First-principles data

When BH2F(a) → BHF(a) + H(a) on the Mo(321) facet is calculated with RPBE//rev-vdW-DF2 (remark: not checked against measurements), the Δ_rE for separately adsorbed species is -0.55 eV. When SiH3(a) → SiH2(a) + H(a) on the Si-terminated (111) face of TiSi2, Strukturbericht C54 is calculated with r2SCAN+rVV10//rev-vdW-DF2 (remark: not checked against measurements), the Δ_rE for separately adsorbed species is -0.22 eV. We ran optB88-vdW//rev-vdW-DF2 on CH2CH(a) → C2H2(a) + H(a) on the Pt(111) facet (remark: not checked against measurements) and found that its Δ_rE for separately adsorbed species is 0.09 eV. We ran optB88-vdW//rev-vdW-DF2 on BOC(CH3)(CHC(CH3)(O))(a) fragmentation to acac(a) + B(a) on (0001)-oriented ruthenium (acac: acetylacetonate) (remark: not checked against measurements) and found that its Δ_rE for separately adsorbed species is 0.46 eV.